Calculated properties

| formula | case | method | silicon–silicon separation along the bond to the leaving group [Å] | magnitude of the unstable-mode frequency [cm-1] |
|---|---|---|---|---|
| first transition state in the aqueous oxidation of the Si-Si bond of SiH(GeH3)(SiH3)-SiH3 (a cluster model of SiGe) by H2O2 | 3 further explicit waters, etchant at 1 mol/L, multistep oxidation; at this point: Si-O forms and 2 H transfers | B3LYP-D4/C-PCM | 2.357 | 215 |